DFT results

According to r²SCAN, Re on W's site next to a vacancy of Se in 2H-WSe2 (P63/mmc) (2H polytype, at the measured lattice, charge -1, atom: Se with 1 Re at 2.47 Å and 2 W at 2.49 Å, 2.5 Å from the defect) has a ground-state q_Bader(Se) of -0.50 e and a Se Bader charge variation ΔQ with respect to the perfect lattice of 0.04 e.